Compound & Space group & Functional & Result \\
\hline
CaNbO2N & P21/c & r²SCAN & electron mass (along b) 0.42 m_e; electron mass (at 12° from a) 0.51 m_e; electron mass (at 12° from the normal to the ab plane) 0.62 m_e \\
Fe$_2$KRbBr$_8$ & P-1 & r2SCAN+U+rVV10 & electron mass (along a) 5.3 m_e; electron mass (along c) 49 m_e \\
KFr$_3$F$_4$ & Cmmm & r²SCAN & electron mass (along c) 0.36 m_e; electron mass (along b) 0.37 m_e; electron mass (along a) 0.40 m_e \\
RbNTeO$_3$F$_4$ & P-1 & r²SCAN & electron mass (at 9° from [1−11]) 3.6 m_e; electron mass (at 15° from [1−1−1]) 12 m_e; electron mass (at 15° from [110]) 48 m_e \\
Ag2VF6 & P42/mnm & r2SCAN+U & electron mass (in the ab plane) 18 m_e \\
Bi$_2$O$_2$ICl & P4mm & r2SCAN+rVV10 & electron mass (in the ab plane) 0.29 m_e; electron mass (along c) 1.0 m_e \\
KU3O9 & Cmmm & r2SCAN+U & electron mass (along a) 16 m_e; electron mass (along c) 24 m_e \\
PdRb$_2$Te$_3$O$_{12}$ & R-3m & r²SCAN & electron mass (in the ab plane) 1.1 m_e; electron mass (along c) 2.3 m_e \\